Computed values

r²SCAN with HSE06 band edges + a hydrogenic model with r²SCAN's band mass predicts that an interstitial Al atom in Ge (germanium) (remark: an unsure finite-size correction; a lower state may be missing; spin-orbit coupling matters here, and is left out; too shallow, from the light mass at Γ; this method missed its lab check) has a charge-state transition level (+/0) referenced to the VBM of 0.76 eV and a charge-state transition level (+/0) under the CBM of 0.00 eV.